compound, space group, system, functional, result, experiment
HfMo3N4, P2/m, -3% biaxial strain in the (001) plane, DFT-PBE, cell length a 4.852 Å; cell length b 2.839 Å; lattice constant c 5.834 Å; ρ 10.80 g/cm^3; average nearest-neighbor distance ⟨dNN⟩ 2.169 Å; shortest Mo–X distance (X in the first shell) 2.148 Å, -
Al3As2Sb, "I-4m2, #119", -, DFT-HSE06, computed lowest direct bandgap 1.889 eV, -
In5Al2N7 (indium aluminum nitride), "C2, #5", "+1.6% biaxial strain in the (001) plane, other dimensions held", rev-vdW-DF2, electron effective mass 0.07 m_e, -
Sn, "Imma, #74", -, PBEsol+D3(BJ), computed band gap Eg 0.00 eV, "Sn (α, Fd-3m): band gap = 0.0 eV (0 K)"
YScInN3 (yttrium scandium indium nitride), "I4mm, #107", -1% biaxial strain in the (100) plane, DFT-PBEsol, mean atomic volume 12.7 Å^3/atom, -
ZrTaNbN3, Imm2, -1.2% biaxial strain in the (001) plane, DFT (LDA), mean atomic volume 10.6 Å^3/atom, -
B1 FeO, -, +2.4% biaxial strain in the (111) plane, DFT (LDA), net magnetization 2.00 Bohr magnetons per atom, -
ordered Sn0.25Ge0.125Si0.625, "Cm, #8", -, DFT-PBE, cell length a 8.158 Å; cell length b 8.214 Å; lattice constant c 5.803 Å; ρ 3.847 g/cm^3; average nearest-neighbor distance ⟨dNN⟩ 2.465 Å; conventional-cell β 90.21 °, -
Mn-Pd-Ag compound Mn2Pd3Ag3, "I4mm, #107", -, SevenNet-l3i5 (machine-learned potential), heat of formation -0.08 eV per atom, -
zinc-blende GaP, F-43m, -, DFT-PBEsol, hole effective mass (harmonic mean over directions) 0.207 m_e, hole mass = 0.5 m_e (298 K)
willemite-II Si3N4, I-43d, -, PBE+D3(BJ), average high-frequency dielectric constant 4.665; directionally averaged long-wavelength refractive index 2.160; birefringence (ne − no) 0.000, Si3N4 (amorphous): electronic permittivity = 3.8; Si3N4 (phase not stated): refractive index = 2.03 (at 589 nm)
In3GaSe4, P3m1, -0.5% uniaxial strain along [0001], PET-OMAD-S+D3(BJ) (machine-learned potential), mean atomic volume 26.2 Å^3/atom, -